First-principles data

HSE06 run on BiScTe3 in R3m, Mg on Sc's site finished: charge-state transition level (−/0) referenced to the VBM = 0.00 eV, charge-state transition level (−/0) under the CBM = 1.29 eV
r2SCAN+rVV10 with HSE06 band edges run on cubic Ca2AuSb in Fm-3m, Te_{Sb}, optimal growth conditions for forming the defect finished: E_form at the VBM (q = +1) = 0.91 eV, E_form at the VBM (q = 0) = 1.27 eV
r2SCAN with HSE06 band edges run on perovskite CsCaF3, v_{Cs} (remark: further charges may be stable) finished: PL FWHM (300 K, electron capture, initial charge 0) = 1.01 eV
r2SCAN with HSE06 band edges run on scheelite-type CaMoO4 in I41/a, C on O's site, in the growth that favours it most (remark: further charges may be stable) finished: E_form at the VBM (q = -2) = 11.98 eV